DFT results

PBEsol on r²SCAN+rVV10 geometries gives an unsupported (110) nanosheet of 10 cation layers taken from cubic rock-salt MgO (Fm-3m) (double-sided adsorption, 5 H₂O per side per (2×2) cell of 50 Å²) (remark: not checked against measurements) an energy relative to the bulk rock salt (Fm-3m) phase and free H2O at 0 K of -94.0 meV per cation.